{"compound": "Na4MoN2O2", "space_group": "P-1", "method": "r²SCAN", "E_form [eV atom⁻¹]": -1.30}
{"compound": "Ta2CSeTe", "space_group": "P3m1", "method": "HSE06+D3(BJ)", "remark": "doubtful: it includes the strain energy of another functional's geometry", "E_form [eV atom⁻¹]": -0.77}